Task: estimate the HSE06 result for a V_O–F complex near the m-HfO2(001)/a-SiO2 interface (interface 1, 1.5 Å deep in the monoclinic HfO2) (remark: one site in one model; a lower state of another sort isn't counted; not checked against measurements).
Answer: binding energy (positive if bound) relative to interstitial F 3.4 Å into the monoclinic HfO2 (Fermi level at the VBM of monoclinic HfO2) 4.54 eV and binding energy (positive if bound) relative to interstitial F 3.4 Å into the monoclinic HfO2 (Fermi level at mid-gap of monoclinic HfO2) 4.54 eV